one-shot HSE06 on r2SCAN+rVV10 orbitals and geometries run on a free-standing (-101) film of 8 cation layers cut from monoclinic (P21/c) Hf0.5Zr0.5O2, Hf and Zr in alternate planes, with 1 × (O replaced by NH) on each face per 35 Å² cell (remark: not checked against measurements; sensitive to the arrangement of H; the k-mesh can miss a band edge) finished: mean ionization potential (IP) of the top and bottom surfaces = 6.25 eV, χ (mean of both faces) = 1.46 eV, theoretical VBM–CBM gap (counting any surface states) = 4.78 eV
HSE06 on r2SCAN+rVV10 geometries run on vacuum-separated HfO2 (001) slab containing 6 cation layers and constructed from the monoclinic structure (space group P21/c), pristine surfaces, ε_biaxial = -1.5% (remark: not checked against measurements; the k-mesh can miss a band edge) finished: mean ionization potential (IP) of the top and bottom surfaces = 8.28 eV, χ (mean of both faces) = 2.94 eV, theoretical VBM–CBM gap (counting any surface states) = 5.34 eV
r2SCAN+rVV10 run on a free-standing (001) film of 2 cation layers cut from monoclinic (P21/c) ZrO2, in-plane lattice relaxed, with areas as cut, bare (remark: not checked against measurements; the film left that phase as it relaxed, and what it became depends on the search; the k-mesh can miss a band edge) finished: mean ionization potential (IP) of the top and bottom surfaces = 8.58 eV, χ (mean of both faces) = 3.50 eV, theoretical VBM–CBM gap (counting any surface states) = 5.08 eV